Computed values

crystal  space group  functional  formation energy [eV/atom]
orthorhombic Ge1 Ir1 Ti1  Pnma, #62  r²SCAN  -0.78
orthorhombic Ba1 Li6 Pd1  Immm, #71  r²SCAN  -0.10